With HSE06, we obtain for the hafnium-oxygen pair (Hf_La–O_i) in hexagonal lanthanum(III) oxide in P-3m1 (charge +2, spin 1/2, about C1 symmetry, nucleus: La with 7 O at 2.32 to 2.73 Å, 2.65 Å from the atom with the most spin) (remark: the isotropic part lacks core polarization) an eigenvalue of the ¹³⁹La hyperfine interaction tensor with the smallest absolute value of -7.44 MHz, a middle eigenvalue of the ¹³⁹La hyperfine interaction tensor (ordered by absolute value) of -7.59 MHz and a largest-magnitude principal value of the ¹³⁹La hyperfine tensor of 48.9 MHz.